Computed values

formula  symmetry  theory  heat of formation [eV atom⁻¹]
LaCoBeP2  I-4m2  r²SCAN  -0.90